Simulation summary

We ran dielectric-dependent range-separated hybrid r2SCAN on H substitutional at the S site of freestanding single-layer 2H-MoS₂ (remark: such values missed their lab check) and found that its donor level (+/0) above Ev is 0.97 eV, its donor level (+/0) below Ec is 1.79 eV, its vacuum-aligned ε(+1/0) is -5.69 eV, its acceptor level (0/-) above Ev is 1.92 eV, its acceptor level (0/-) below Ec is 0.83 eV and its vacuum-aligned ε(0/-1) is -4.74 eV.
When substitutional La on the B site (La_B) in c-BP is calculated with DD-RSH-CAM (remark: not converged with the cell's size; less sure for a partly filled d or f shell), the donor level (+/0) above Ev is 0.54 eV and the donor level (+/0) below Ec is 1.41 eV.
When substitutional Y on the Zr site (Y_Zr) in zircon (ZrSiO₄) (most stable geometry for each charge state) is calculated with DD-r2SCAN (remark: not checked against measurements), the acceptor level (0/-) above Ev is 0.86 eV, the pressure dependence of the (0/-1) level above EV, d(ET − EV)/dP is -6 meV/GPa and the pressure derivative of the (0/-1) level depth below the conduction-band minimum is 33 meV/GPa.
We ran HSE06 on r2SCAN geometries on Ga_i in a-SiBCN:H (8% H) (averaged over the lowest-energy site in each cell) (remark: not checked against measurements; the glass is a bond-switching model; the guest binds to a flaw of the glass in some cells) and found that its donor level (+/0) above Ev is 2.04 eV.